The reaction Mo(CO)6 → Mo(CO)5* + CO* at a full inhibitor layer of pyridine (bound by pyridine → C5H4N* + ½ H2; 4.5 per nm²) on clean TiN (100) facet (1.78 nm² surface unit cell, gas-phase pressure of 10 Pa) was studied in transition-state theory on optB88-vdW//r2SCAN+rVV10 (remark: not checked against measurements; from a constrained structure, not a true saddle; the inhibitors move aside, over an unknown barrier; with estimated vibrations), where its log10 of the reactive sticking probability at 250 °C equals -43.1.

The reaction [C6H6N]* + Cu(hfac)2 → hfac* + [C6H6N]Cu(hfac) (Cu(hfac)2 = bis(hexafluoroacetylacetonato)copper) at a full inhibitor layer of aniline (bound by aniline → C6H6N* + ½ H2; 5.4 per nm²), less one molecule per cell, on clean copper (111) surface (1.48 nm² surface unit cell, gas-phase pressure of 10 Pa) was studied in transition-state theory on r2SCAN+rVV10 (remark: not checked against measurements; a surface atom is drawn up, over an unknown barrier; no saddle was found; the products lie above the transition state; with estimated vibrations), where its log10 of the reactive sticking probability at 250 °C equals -26.4.

Within transition-state theory on rev-vdW-DF2//r2SCAN+rVV10, the reaction [C4H9S]* + TiI4 → I* + [C4H9S]TiI3 at a full inhibitor layer of butanethiol (bound by BuSH → C4H9S* + ½ H2; 5.7 per nm²), less one molecule per cell, on clean ruthenium (0001) surface (1.57 nm² surface unit cell, gas-phase pressure of 10 Pa) (remark: not checked against measurements; from a constrained structure, not a true saddle; the products lie above the transition state; the top may be a constrained point on the way into the layer; with estimated vibrations) is found to have a log10 of the reactive sticking probability at 400 °C of -7.5.

Within transition-state theory on optB88-vdW//r2SCAN+rVV10, the reaction AlCl3 → AlCl* + Cl* + Cl* at a full inhibitor layer of (dimethylamino)trimethylsilane (bound by SiMe3(NMe2) → SiC5H14N* + ½ H2; 2.0 per nm²), less one molecule per cell, on clean molybdenum (110) surface (1.54 nm² surface unit cell, gas-phase pressure of 10 Pa) (remark: not checked against measurements; an upper limit; with estimated vibrations) is found to have a log10 of the reactive sticking probability at 250 °C of 0.0.